{"formula": "ordered MoS₀.₂₅Se₁.₇₅", "sg": "P3m1", "case": "under biaxial strain of +0.5% in the (0001) plane", "xc": "PBE+D3(BJ)", "lattice constant a [Å]": 3.275, "lattice constant c [Å]": 25.21, "density [g/cm³]": 6.871, "mean distance to the nearest neighbour [Å]": 2.509, "shortest distance from Se to its first shell of neighbours [Å]": 2.525, "longest distance from Se to its first shell of neighbours [Å]": 2.534}
{"formula": "MnCu₇Sb₄", "sg": "Amm2", "xc": "DFT-PBE", "volume [Å³/atom]": 16.8}
{"formula": "zinc chromite", "sg": "Fd3̄m", "case": "ferromagnetic (001) planes stacked antiferromagnetically", "xc": "PBE+U", "net moment [μB/atom]": 0.00}
{"formula": "Sr₂TiNbO₆", "sg": "P4/mmm", "xc": "DFT (LDA)", "bulk modulus [GPa]": 201}
{"formula": "cadmium iron oxide", "sg": "I4₁/amd", "xc": "PET-OMat-S (machine-learned potential)", "remark": "doubtful", "volume [Å³/atom]": 12.3}
{"formula": "ordered Ga₀.₅Al₀.₅Sb", "sg": "R3m", "case": "under biaxial strain of +1.2% in the (0001) plane", "xc": "DFT-PBEsol", "strain normal to the (0001) plane [%]": -0.633}
{"formula": "FeCo₂NiB₄", "sg": "Pm", "xc": "PET-OMat-S (machine-learned potential)", "lowest optical phonon at the zone centre (negative if imaginary) [cm⁻¹]": 185.4}
{"formula": "purple plague (gold dialuminide)", "case": "+1% strain applied along the [111] axis", "xc": "optB88-vdW", "lowest optical phonon at the zone centre (negative if imaginary) [cm⁻¹]": 206.9}
{"formula": "theta-CuGa₂", "sg": "P4/mmm", "case": "under biaxial strain of -1.5% in the (001) plane", "xc": "DFT-r2SCAN", "remark": "without LO-TO splitting", "top optical phonon [cm-1]": 249}
{"formula": "ordered W₀.₅Mo₀.₅S₂", "sg": "P6̄m2", "case": "under biaxial strain of +0.75% in the (0001) plane", "xc": "GFN1-xTB (tight binding)", "remark": "doubtful: it relaxed to a cell whose proportions differ from the given one's by over 8%", "volume [Å³/atom]": 17.5}
{"formula": "WNbS₂Se₂", "sg": "P3m1", "case": "under biaxial strain of +1.5% in the (0001) plane", "xc": "PBE+D3(BJ)", "density of states within about 0.2 eV of the Fermi level [states/eV per atom]": 0.479, "energy relative to the unstrained cell [meV/atom]": 5.834, "mean in-plane stress, positive in tension [GPa]": 3.381}
{"formula": "In₃P₂As", "sg": "P3m1", "xc": "GFN1-xTB (tight binding)", "shear modulus (Hill average) [GPa]": 20.97, "Young's modulus (Hill average) [GPa]": 56.57, "elastic constant C11 [GPa]": 94.71, "elastic constant C12 [GPa]": 48.37, "elastic constant C13 [GPa]": 43.25, "elastic constant C33 [GPa]": 101.5}